* orthorhombic CsAgCdSe2 in Cmme, No. 67: PBEsol me* 0.24 mₑ
* Ta2WO8 in Cm: MS-PBEl me* 0.82 mₑ
* tetragonal Zn2SnTe4 in I-4, No. 82: HSE06 (remark: doubtful) me* 0.36 mₑ
* cubic Mg3HgS4 in P-43m, No. 215: LDA me* 0.20 mₑ